DFT results

We ran DFT-HSE06 on Hf on Si's site next to N on O's site in α-quartz SiO2 in P3221 (remark: the host may rearrange around Hf_Si–N_O(+4); Hf_Si–N_O(+4) may not be converged; shallow levels aren't counted) and found that its most positive stable net charge is 4 e.

We ran DFT-HSE06 on the Y-vacancy pair (Y_Zr–v_O) in monoclinic ordered Hf₀.₅Zr₀.₅O₂ in Pc (atomically ordered alloy) (remark: shallow levels aren't counted) and found that its most positive stable net charge is 2 e and its minimum stable charge is -3 e.

We ran DFT-HSE06 on the F-O pair (F_N–O_N) in wurtzite GaN (remark: shallow levels aren't counted) and found that its most positive stable net charge is 3 e and its minimum stable charge is 1 e.

When the Si-N pair (Si_C–Nᵢ) in 4H-SiC is calculated with DFT-HSE06 (remark: Si_C–N_i(+3) can rearrange into a lower defect; Si_C–N_i can rearrange into a lower defect; shallow levels aren't counted), the most positive stable net charge is 3 e.

We ran DFT-HSE06 on Sc on Hf's site in monoclinic HfO2 in P21/c (remark: the host may rearrange around Sc_Hf(+1); shallow levels aren't counted) and found that its most positive stable net charge is 1 e.

We ran DFT-HSE06 on a vacancy of O next to a vacancy of O in monoclinic ZrO2 in P21/c (remark: shallow levels aren't counted) and found that its most positive stable net charge is 4 e and its minimum stable charge is -2 e.